| compound | symmetry | method | result |
|---|---|---|---|
| La2SnAs | Cmcm | r2SCAN+rVV10 | worst-axis resistivity scaling figure of merit ρ0 × λ 66.9 ×10⁻¹⁶ Ω m² |
| Ni2Pt2Cu | Immm | DFT (r2SCAN) | worst-axis resistivity scaling figure of merit ρ0 × λ 12.0 ×10⁻¹⁶ Ω m²; spin polarization of the current 30 % |
| hexagonal Mg2IrGa3 | P63/mmc, no. 194 | DFT (r2SCAN) | worst-axis resistivity scaling figure of merit ρ0 × λ 16.7 ×10⁻¹⁶ Ω m² |
| tetragonal Zr3Bi | I-4, no. 82 | DFT (r2SCAN) | worst-axis resistivity scaling figure of merit ρ0 × λ 64.5 ×10⁻¹⁶ Ω m² |
| tetragonal Pt4Ag | I4/mmm, no. 139 | DFT (r2SCAN) | worst-axis resistivity scaling figure of merit ρ0 × λ 12.9 ×10⁻¹⁶ Ω m²; spin polarization of the current 12 % |
| TaVW4 | P4/mmm | DFT (r2SCAN) | worst-axis resistivity scaling figure of merit ρ0 × λ 13.0 ×10⁻¹⁶ Ω m² |
| orthorhombic Mg5ZrZn6 | Cmmm, no. 65 | DFT (r2SCAN) | worst-axis resistivity scaling figure of merit ρ0 × λ 19.6 ×10⁻¹⁶ Ω m² |
| orthorhombic Pd3SnO6 | Cmmm, no. 65 | DFT (r2SCAN) | worst-axis resistivity scaling figure of merit ρ0 × λ 331 ×10⁻¹⁶ Ω m² |
| orthorhombic MnPd2Au5 | Pbam, no. 55 | DFT (r2SCAN) | worst-axis resistivity scaling figure of merit ρ0 × λ 18.9 ×10⁻¹⁶ Ω m² |
| Ca3Au2Al7 | R-3m | DFT (r2SCAN) | worst-axis resistivity scaling figure of merit ρ0 × λ 30.3 ×10⁻¹⁶ Ω m² |
| monoclinic Ni2FeTe6 | C2/m, no. 12 | r2SCAN+rVV10 | worst-axis resistivity scaling figure of merit ρ0 × λ 39.2 ×10⁻¹⁶ Ω m² |
| CoZn | Pmma | DFT (r2SCAN) | worst-axis resistivity scaling figure of merit ρ0 × λ 18.7 ×10⁻¹⁶ Ω m² |